Calculated properties

Crystal; Symmetry; System; Theory; Remark; Result
ScNiAl₄; P2₁/m; -; DFT (PBEsol); doubtful: it relaxed to a cell whose proportions differ from the given one's by over 8%; theoretical energy gap 0.00 eV
Zr₃O₂; -; slab cut parallel to the (101̄1) plane, about 12 Å thick; OFR2; -; WF 2.90 eV
NaLi₄NBr₂ (112̄0) surface; R3̄m; 3.8 Å film; hybrid DFT (HSE06); -; "mean distance to the closest neighbouring atom 2.166 Å; film thickness (nucleus to nucleus) 2.338 Å; smallest interatomic separation 1.867 Å"
CrMn₂Ni; Fm3̄m; Co atom occupying a Ni lattice site (Co_Ni), 1 in 8; BEEF-vdW; doubtful; "density of states N(E) averaged over approximately EF ± 0.4 eV 1.024 states/eV per atom; spin polarisation in the vicinity of the Fermi level -33.46 %; net μ_spin per cell 34.36 Bohr magnetons; highest spin moment of any atom 2.547 Bohr magnetons"
InSbSe; Pm; -; rev-vdW-DF2; -; average volume per atom 33.4 Å^3/atom
CdZn₂Se₂Te (112̄0) surface; P3m1; 6.3 Å film; hybrid DFT (HSE06); -; VBM depth below vacuum 6.09 eV
Pt2Si; I4/mmm; Sb substituting for Pt, 6.25% Sb; DFT (r2SCAN); -; "cell length a 3.969 Å; unit-cell parameter c 6.054 Å; average distance from the impurity site to the 10 nearest atoms 2.783 Å; relative change in volume per atom 2.927 %"
Ba2VO4; I4/mmm; -; hybrid DFT (HSE06); -; highest spin moment of any atom 0.972 Bohr magnetons
Mg₂GaAl₂ (001) surface; P2/m; 13.8 Å film; DFT (PBEsol); -; surface formation energy 1.06 J/m^2
Pt₂Ga₂Al; P3̄m1; -; DFT (r2SCAN); -; "cell length a 4.246 Å; unit-cell parameter c 5.177 Å"
In₅PAs₂Sb₂ (100) surface; I4̄m2; 4.4 Å film; HSE03; -; E_vac − E_CBM 3.61 eV
ZrCuGa; Pnma; Li atom occupying a Cu lattice site (Li_Cu), 1 in 8; DFT (r2SCAN); -; "cell length a 6.542 Å; lattice parameter b 4.152 Å; unit-cell parameter c 7.266 Å; average distance from the impurity site to the 10 nearest atoms 2.793 Å; relative change in volume per atom 0.596 %"
CaLa₂SnO; P4/mmm; neutral missing Ca atom (V_Ca), 30-atom cell, from the pure elements; SevenNet-l3i5 (machine-learned potential); -; formation energy E_f 0.39 eV
MnAu₄Ag (101) surface; P4/mmm; 9.4 Å film; DFT (PBEsol); not the ground state; WF 4.86 eV
CrIr₂Rh (010) surface; Ama2; 9.3 Å film; MS-B86bl; -; WF 5.02 eV
Cd₄SnS₃Te₂; Cm; -; DFT (r2SCAN); -; density of states N(E) averaged over approximately EF ± 0.4 eV 0.154 states/eV per atom